Simulation summary

* AgGaSe2O8 (C2/m, No. 12), neutral Ga monovacancy, 48-atom simulation cell: r²SCAN-L computed widest gap near the Fermi level 1.798 eV, computed gap between filled and empty levels 0.000 eV
* Cd3Zn2Te3Se2 (Cm, No. 8): HISS mean electron mass 0.12 electron masses
* (0 0 1) RhPt8Al2 surface (C2/m, No. 12), 5.9 Å thick film: HSE06 (remark: doubtful: it includes the strain energy of another functional's geometry) surface energy 1.81 J/m²
* KCuTe, (11-20) film, film thickness ~11 Å, plane indexed on the ordered lattice, Cs replacing the outermost K atoms: HSE06 ionization potential 3.85 eV